Compound	System	Functional	Remark	Energy change on moving the solute from a substitutional site in bulk IrAl to the most stable segregation site [eV]
zinc atom replacing iridium at the Σ3 [1-10](112) symmetric tilt grain boundary in IrAl of CsCl type	one solute atom per 0.88 nm²	GGA-PBEsol	not checked against measurements	-0.81